EuCu2Ga3 (P6/mmm) by r2SCAN → interband ε2 (3 eV) 11, interband ε2 (5 eV) 8.4
Zr3CoIr (C2/m) by r2SCAN → nearest neighbours (Co–Co) 2.19 Å, nearest neighbours (Zr–Co) 2.46 Å, nearest neighbours (Zr–Ir) 2.67 Å